When Hf3Ru3SnAs2 (P-62m) is calculated with r²SCAN, the bulk modulus is 193 GPa.